Simulation summary

Task: estimate the r2SCAN+rVV10 result for the reaction [C3H3N2]* + Ru(tmm)(CO)3 → [C3H3N2]Ru(tmm)(CO)2* + CO (Ru(tmm)(CO)3 = tricarbonyl(trimethylenemethane)ruthenium) at a full inhibitor layer of imidazole (bound by imidazole → C3H3N2* + ½ H2; 6.1 per nm²), less one molecule per cell, on bare Cu(111) (1.48 nm² cell) (remark: a spectator ligand has slipped on or left its metal; an unconfirmed saddle).
Answer: reacting Ru-N distance at the transition state 2.17 Å and reacting Ru-C distance at the transition state 2.80 Å